First-principles data

LuI2 (Fm-3m)
functional: WC
density of states N(E) averaged over approximately E$_{F}$ ± 0.2 eV: 0.758 states/eV per atom
mean Fermi velocity ⟨v$_{F}$⟩: 4.408 10⁵ m/s

TiPtNi$_{2}$Si$_{4}$ (Pm, monoclinic)
functional: PBE
density of states N(E) averaged over approximately E$_{F}$ ± 0.2 eV: 0.499 states/eV per atom

Ta2S5 (Cmmm)
functional: PBE
density of states N(E) averaged over approximately E$_{F}$ ± 0.2 eV: 0.542 states/eV per atom

rock-salt zirconium nitride, (001) plane strained biaxially by +0.75%
functional: PBE
density of states N(E) averaged over approximately E$_{F}$ ± 0.2 eV: 0.342 states/eV per atom
mean Fermi velocity ⟨v$_{F}$⟩: 9.932 10⁵ m/s
strain energy per atom: 2.291 meV atom⁻¹
⟨σ$_{∥}$⟩ (tension positive): 4.145 GPa